DFT results

| Formula | Theory | Remark | Result |
|---|---|---|---|
| Σ99 (557)[1-10] symmetric tilt grain boundary in rock-salt TiN | r2SCAN | - | shortest nitrogen-nitrogen distance 2.31 Å; nearest-neighbor N-Ti distance (shortest) 1.98 Å; shortest titanium-titanium distance 2.52 Å |
| Σ3 (111)[1-10] symmetric tilt grain boundary in rock-salt ZrN | r2SCAN | - | shortest nitrogen-nitrogen distance 2.81 Å; nearest-neighbor N-Zr distance (shortest) 2.27 Å; shortest zirconium-zirconium distance 3.21 Å |
| (10-14) twin grain boundary in WC-structure TaN | r2SCAN | a lower structure may exist | shortest distance between two nitrogen atoms 2.55 Å; d_min(N-Ta) 2.01 Å; shortest distance between two tantalum atoms 2.81 Å |